Calculations on an N vacancy near the interface of SiO2 on Si3N4 (5.0 Å into the amorphous Si3N4 from interface 2, at a site bonded to 3 Si) with HSE06 (remark: one site in one model; a metastable level; the glass itself may hold the carrier; this method missed its lab check) yield a transition level above valence band of amorphous Si3N4 (0/-1) of 0.95 eV, a transition level below conduction band of amorphous Si3N4 (0/-1) of 3.50 eV, a transition level above valence band of amorphous SiO2 (0/-1) of 3.28 eV and a transition level below conduction band of amorphous SiO2 (0/-1) of 4.19 eV.